{"formula": "AgAuBr4", "sg": "C2/m", "xc": "PBE0-1/3", "photon energy at which the absorption coefficient reaches 10 μm⁻¹ [eV]": 2.544, "reflectivity at 589 nm [%]": 23.80, "refractive index n (λ = 589 nm)": 2.905, "Im(ñ) at 589 nm": 0.000, "refractive index n (λ = 193 nm)": 2.028, "Im(ñ) at 193 nm": 0.348}
{"formula": "La7YO12", "sg": "Pm", "case": "under 6 GPa pressure", "xc": "DFT (PBEsol)", "photon energy at which the absorption coefficient reaches 10 μm⁻¹ [eV]": 4.014, "reflectivity at 589 nm [%]": 17.29, "refractive index n (λ = 589 nm)": 2.423, "Im(ñ) at 589 nm": 0.000, "refractive index n (λ = 193 nm)": 2.496, "Im(ñ) at 193 nm": 1.201}